Computed values

GdSbBr$_6$ in #146 was studied in r²SCAN+rVV10, where its density equals 4.59 g/cm³, its energy above competing phases equals 22 meV/atom and its cohesive energy equals 3.37 eV/atom. Cs$_2$KAl$_3$F$_{12}$ in #166 was studied in r2SCAN, where its energy of formation equals -3.67 eV/atom. Within r²SCAN, intrinsic part, bands filled at 300 K, SrAuSb in P63/mmc is found to have a spin Hall conductivity in r2SCAN of 207 ħ/e S/cm and a spin Hall conductivity in r2SCAN with the spin along its own flow of 286 ħ/e S/cm. Sc6RuSb2 in P-62m was studied in PBE, where its volume equals 22.4 Å³/atom. Within evGW0 from r²SCAN, Y2MgO4 in Fd-3m is found to have a least direct gap by evGW0 of 6.68 eV. SrPd$_2$Ag$_3$ in #191 was studied in PBEsol, where its phonon-limited resistivity at 300 K equals 6.9 μΩ cm. Within the Bethe-Salpeter equation (on r²SCAN's bands, from G0W0's gap), Li2BeO2 in P-3m1 (gap: G0W0) is found to have a calculated photon energy of the first bright exciton (counted from G0W0's gap) of 7.67 eV. TaWTe in #129 was studied in r²SCAN+rVV10, where its highest plasma frequency of any direction equals 4.56 eV and its mean plasma frequency within the layers equals 4.56 eV. Within r2SCAN, RbKCu4Si2 in R-3m is found to have an energy of formation of -0.07 eV/atom. Zn$_3$F$_7$ in #119 was studied in r²SCAN+rVV10, where its largest atomic moment equals 0.14 μB, its magnetisation equals 0.07 T, its size of the spin polarisation at Fermi level equals 39 % and its lead of parallel spins over the best other order equals 10 meV per magnetic atom. Within r2SCAN, NaSbF$_6$ in #149 is found to have a density of 3.68 g/cm³, an energy above competing phases of -190 meV/atom and a cohesive energy of 3.84 eV/atom. LuZnGaO$_4$ in #10 was studied in DD-r²SCANH with spin-orbit coupling, where its calculated band gap equals 4.98 eV. KCu$_8$Se$_2$ in #65 was studied in PBEsol, where its density equals 6.96 g/cm³ and its states at Fermi level equals 0.29 per eV per atom. Within a learned potential, harmonic, on a structure that the potential relaxed and DFT didn't, GdCrH$_9$ in #187 (element: H) is found to have a lowest optical phonon at Γ (negative if imaginary) by a learned potential of 89 cm⁻¹, a highest phonon at Γ without the LO shift by a learned potential of 2074 cm⁻¹, a lowest phonon among the waves that double the cell (negative if imaginary) by a learned potential of 55 cm⁻¹, a most imaginary phonon (negative, or 0 if there is none) by a learned potential of 0 cm⁻¹, a top of the phonon spectrum by a learned potential of 2089 cm⁻¹ and a mean phonon frequency by a learned potential of 959 cm⁻¹. Within Boltzmann equation in PET-OMAD (on a structure that the potential relaxed and DFT didn't), ordered Ba$_{0.5}$Sr$_{0.5}$TiN$_2$ in #99 (temperature: 300) is found to have a mean lattice thermal conductivity at 300 K by the Boltzmann equation in a learned potential of 5.10 W/(m K), a lattice thermal conductivity in its best direction at 300 K by the Boltzmann equation in a learned potential of 6.00 W/(m K), a lattice thermal conductivity in its worst direction at 300 K by the Boltzmann equation in a learned potential of 3.30 W/(m K), a ratio of the best direction's lattice thermal conductivity to the worst's at 300 K by the Boltzmann equation in a learned potential of 1.82, a mean lattice thermal conductivity with one isotope of each element at 300 K by the Boltzmann equation in a learned potential of 5.10 W/(m K) and a mean width of the phonons, as a share of their frequency, at 300 K by the Boltzmann equation in a learned potential of 2.1 %. HgInTeCl$_3$ in #11 was studied in HSE06, where its calculated least direct gap equals 3.32 eV. Within r²SCAN+rVV10, BaMg$_2$PbSn in #129 is found to have an energy of formation of -0.54 eV/atom. LaRhGeSi in #63 was studied in r2SCAN, where its energy of formation equals -1.00 eV/atom. CaSnTe2 in P4/mmm (gap: own, wavelength: 589, thickness: 500) was studied in r²SCAN+rVV10 with independent particles and r²SCAN+rVV10's gap, where its electronic permittivity by independent particles equals 22.47. Ni$_3$ZnGa$_2$ in #191 was studied in phonons alone in r²SCAN, at 300 K, where its mean free path of electrons at 300 K in r2SCAN equals 13.6 nm. Within r²SCAN with independent particles and HSE06's gap, at long wavelengths, BaCaNb4O8 in P21/m (gap: HSE06, wavelength: 589, thickness: 500) is found to have a long-wave refractive index by independent particles of 2.77 and a long-wave birefringence by independent particles of 0.752. Within PET-MAD, by heating in classical dynamics, Mg$_3$In in #225 (temperature: 800) is found to have a temperature of its mean structure's first change of symmetry in dynamics under a universal potential of 75 K. Within a calculation of effective masses (r²SCAN on HSE06+D3's structure, without spin-orbit coupling), Cu$_3$Sn$_4$Te$_2$I$_7$ in #156 (remark: or more) is found to have an electron mass in the heaviest direction of 50 mₑ. Within optB86b-vdW, Si$_2$H$_2$BrCl in #6 is found to have a volume of 21.9 Å³/atom.